Computed values

At the transition-state theory on optB88-vdW//r2SCAN+rVV10 level, the reaction MoOCl4 → MoOCl4* (with its Mo=O added across a bond of the surface's Si, which opens) on (101) surface of α-cristobalite SiO2 with 4.9 Si–H bonds per nm² (1.63 nm² cell, gas at 10 Pa) (remark: r2SCAN+rVV10 missed its lab check on sticking probabilities; the product can fall back, so it assumes a further step that takes 1 s; with estimated vibrations) shows a log10 of the net rate per site in s⁻¹, ignoring competing reactions (150 °C) of -18.9, a log10 of the net rate per site in s⁻¹, ignoring competing reactions (250 °C) of -17.9, a log10 of the net rate per site in s⁻¹, ignoring competing reactions (350 °C) of -17.2 and a log10 of the net rate per site in s⁻¹, ignoring competing reactions (450 °C) of -16.7.
At the transition-state theory on HSE06-D3(BJ)//r2SCAN+rVV10 level, the reaction O-[C4H12NSi]* + Ru(EtCp)2 → O-Ru(EtCp)* + [C4H12NSi]EtCp (Ru(EtCp)2 = bis(ethylcyclopentadienyl)ruthenium) at a full inhibitor layer of bis(dimethylamino)dimethylsilane (bound by SiMe2(NMe2)2 + H* → SiC4H12N* + C2H7N; 1.8 per nm²), less one molecule per cell, on amorphous Al2O3 with 7.2 OH per nm² (1.11 nm² cell, gas at 10 Pa) (remark: not checked against measurements; a higher saddle may lie on the way; from a constrained structure, not a true saddle; one patch of a glass that a learned potential made; the slab has a lower form; with estimated vibrations) shows a log10 of the net rate per site in s⁻¹, ignoring competing reactions (150 °C) of -43.1, a log10 of the net rate per site in s⁻¹, ignoring competing reactions (250 °C) of -34.3 and a log10 of the net rate per site in s⁻¹, ignoring competing reactions (350 °C) of -29.0.
According to transition-state theory on r2SCAN+rVV10, the reaction Mo(NMe2)4 → C8H23MoN4* + H* (by C-H scission, on the surface's metal atoms; Mo(NMe2)4 = tetrakis(dimethylamido)molybdenum) at a full inhibitor layer of aniline (bound by aniline → C6H6N* + ½ H2; 4.5 per nm²), less one molecule per cell, on clean (100) surface of TiN (1.78 nm² cell, gas at 10 Pa) (remark: not checked against measurements; assumes that the H is carried off; from a constrained structure, not a true saddle; other bonds change too; with estimated vibrations) has a log10 of the net rate per site in s⁻¹, ignoring competing reactions (150 °C) of -17.9, a log10 of the net rate per site in s⁻¹, ignoring competing reactions (250 °C) of -15.8 and a log10 of the net rate per site in s⁻¹, ignoring competing reactions (350 °C) of -14.3.
At the transition-state theory on optB88-vdW//r2SCAN+rVV10 level, the reaction [C2H3O2]* + Mo(MeCp)(CO)2(NO) → [C2H3O2]Mo(MeCp)(CO)(NO)* + CO (Mo(MeCp)(CO)2(NO) = dicarbonyl(methylcyclopentadienyl)(nitrosyl)molybdenum) at a full inhibitor layer of acetic acid (bound by AcOH + NH2* → C2H3O2* + NH3; 4.3 per nm²), less one molecule per cell, on amorphous Si3N4, surface groups: 4.3 NH2/nm² + 4.3 NH/nm² (1.16 nm² cell, gas at 10 Pa) (remark: not checked against measurements; its edge-sharing tetrahedra may be unusually reactive; one patch of a glass that a learned potential made; the slab has a lower form; with estimated vibrations) shows a log10 of the net rate per site in s⁻¹, ignoring competing reactions (150 °C) of -8.6, a log10 of the net rate per site in s⁻¹, ignoring competing reactions (250 °C) of -7.2 and a log10 of the net rate per site in s⁻¹, ignoring competing reactions (350 °C) of -6.2.
According to transition-state theory on rev-vdW-DF2//r2SCAN+rVV10, the reaction [C6H13S]* + Ru(EtCp)2 → EtCp* + [C6H13S]Ru(EtCp) (Ru(EtCp)2 = bis(ethylcyclopentadienyl)ruthenium) at a full inhibitor layer of hexanethiol (bound by HexSH → C6H13S* + ½ H2; 5.7 per nm²), less one molecule per cell, on bare Ru(0001) (1.57 nm² cell, gas at 10 Pa) (remark: not checked against measurements; an inhibitor lifts off the surface, over an unknown barrier; from a constrained structure, not a true saddle; includes a rearrangement of the surface; the final products' energy is unknown; the top may be a constrained point on the way into the layer; with estimated vibrations) has a log10 of the net rate per site in s⁻¹, ignoring competing reactions (150 °C) of -38.2, a log10 of the net rate per site in s⁻¹, ignoring competing reactions (250 °C) of -31.2 and a log10 of the net rate per site in s⁻¹, ignoring competing reactions (350 °C) of -26.4.
At the transition-state theory on optB88-vdW//r2SCAN+rVV10 level, the reaction HfCp(NMe2)3 → Hf(C5H5)(NMe2)2* + NMe2* (HfCp(NMe2)3 = (cyclopentadienyl)tris(dimethylamido)hafnium) at a full inhibitor layer of hexafluoroacetylacetone (enol) (bound by Hhfac → C5HO2F6* + ½ H2; 2.7 per nm²) on bare (111) face of copper (1.48 nm² cell, gas at 10 Pa) (remark: not checked against measurements; from a constrained structure, not a true saddle; the final products' energy is unknown; the inhibitors move aside, over an unknown barrier; with estimated vibrations) shows a log10 of the net rate per site in s⁻¹, ignoring competing reactions (150 °C) of -28.4, a log10 of the net rate per site in s⁻¹, ignoring competing reactions (250 °C) of -24.0 and a log10 of the net rate per site in s⁻¹, ignoring competing reactions (350 °C) of -21.0.
At the transition-state theory on r2SCAN+rVV10 level, the reaction BuSH → SBu* + H* (by S-H scission; BuSH = butanethiol) on bare Mo(110) (1.12 nm² cell, gas at 10 Pa) (remark: this method missed its lab check on sticking probabilities) shows a log10 of the net rate per site in s⁻¹, ignoring competing reactions (150 °C) of 4.4, a log10 of the net rate per site in s⁻¹, ignoring competing reactions (250 °C) of 4.4, a log10 of the net rate per site in s⁻¹, ignoring competing reactions (350 °C) of 4.3 and a log10 of the net rate per site in s⁻¹, ignoring competing reactions (450 °C) of 4.3.
At the transition-state theory on rev-vdW-DF2//r2SCAN+rVV10 level, the reaction Hf(NMe2)4 → C8H23HfN4* + H* (by C-H scission; Hf(NMe2)4 = tetrakis(dimethylamido)hafnium) at a full inhibitor layer of benzenethiol (bound by PhSH → C6H5* + S* + ½ H2; 2.0 per nm²) on bare W(110) (1.48 nm² cell, gas at 10 Pa) (remark: not checked against measurements; a product has no bond to the surface, and might desorb; an unconfirmed saddle; assumes that the H is carried off; with estimated vibrations) shows a log10 of the net rate per site in s⁻¹, ignoring competing reactions (150 °C) of -2.5, a log10 of the net rate per site in s⁻¹, ignoring competing reactions (250 °C) of -3.3 and a log10 of the net rate per site in s⁻¹, ignoring competing reactions (350 °C) of -3.8.
At the transition-state theory on r2SCAN+rVV10 level, the reaction [C6H13S]* + Hf(NMe2)4 → NMe2* + [C6H13S]Hf(NMe2)3 (Hf(NMe2)4 = tetrakis(dimethylamido)hafnium) at a full inhibitor layer of hexanethiol (bound by HexSH + OH* → C6H13S* + H2O; 4.2 per nm²), less one molecule per cell, on amorphous HfO2 with 6.7 OH/nm² (1.19 nm² cell, gas at 10 Pa) (remark: not checked against measurements; from a constrained structure, not a true saddle; in the adsorbed product the ligand only bridges to the surface; one patch of a glass that a learned potential made; the constraint may raise the top; the separated products may be too high; with estimated vibrations) shows a log10 of the net rate per site in s⁻¹, ignoring competing reactions (150 °C) of -10.3, a log10 of the net rate per site in s⁻¹, ignoring competing reactions (250 °C) of -9.4 and a log10 of the net rate per site in s⁻¹, ignoring competing reactions (350 °C) of -8.8.